Task: estimate the B1WC result for SrZnSSe (R3m).
Answer: calculated minimum vertical band gap 2.713 eV

Q: What does DFT (LDA) give for C₄H₅BrN₂O (P1̄, no. 2) ((001) in-plane biaxial strain of -3%)?
A: The calculated minimum vertical band gap is 3.740 eV.